ordered TiSnS0.5Se3.5 (Cm), sheet, 2 monolayers by r2SCAN+D3(BJ) → energy of cleavage 0.36 J/m^2
Ni5SiAs (P4/mmm), Ge substituting for As, 1 in 4 by rVV10 → DOS within ~0.4 eV of EF 0.480 states/eV per atom
PtPd2Al (I4/mcm), Ga substituting for Pt, 1 in 8 by DFT (PBEsol) → DOS within ~0.4 eV of EF 0.482 states/eV per atom
juangodoyite Na2CuC2O6 by HSE12s (remark: doubtful) → theoretical largest spacing between adjacent energy levels near the Fermi level 5.132 eV